{"formula": "HfZrTiSiO8", "sg": "P2", "xc": "DFT (PBEsol)", "mean electron effective mass [electron masses]": 1.02}